* MoOBr₄ on a tetragonal MoSi₂(110) surface terminated by both Mo and Si atoms: rev-vdW-DF2 d_Mo–O of the adsorbed species 1.84 Å
* adsorbed MoO((CH₃)₃CN) on Mo(111): rev-vdW-DF2 d_Mo–O of the adsorbed species 1.97 Å